Calculated properties

When a carbon-for-magnesium substitution in cubic magnesium zinc selenide MgZn3Se4 in P-43m (ordered alloy) is calculated with DFT (r2SCAN), the carbon Bader net charge at a total defect charge of +2 is -0.41 e, the carbon Bader net charge at a total defect charge of +1 is -0.46 e, the carbon Bader net charge at a total defect charge of 0 is -0.86 e and the carbon Bader net charge at a total defect charge of -1 is -0.83 e.
When interstitial C in a stack of monoclinic HfO2(010) between TiN(001) electrodes with 3.7 more O per nm² (in the electrode's outer plane at interface 1, 9.4×10¹³ per cm²) is calculated with LAK (remark: one site in one model), the atoms-in-molecules (AIM) net charge on the carbon atom is -0.71 e.
We ran r2SCAN+rVV10 on a neutral C atom on Sb's site in adsorbate-free GaSb(110) (A = 1.58 nm² per surface cell) and found that its Bader charge of C in the top atomic layer is -1.24 e, its Bader partial charge on carbon in the 2nd atomic layer is -1.42 e, its third-layer C Bader charge is -1.38 e, its C Bader charge (4th atomic layer) is -1.39 e and its q(C) from Bader partitioning, layer 6 is -1.38 e.